DFT results

At the DFT (PBE) level, Sc2Fe4Co7 (R-3m) shows a maximum local magnetic moment of 2.79 μ_B, a Js of 1.38 T, an unsigned degree of spin polarisation at EF of 68 % and a magnetic energy difference ΔE = E_other − EFM (lowest-energy other order) of 97 meV per magnetic atom.